{"formula": "MgO5Zn4", "sg": "Imm2", "case": "under uniaxial strain of +2.4% in the [010] direction", "xc": "DFT-r2SCAN", "remark": "doubtful", "directionally averaged hole effective mass (harmonic mean) [m_e]": 0.747}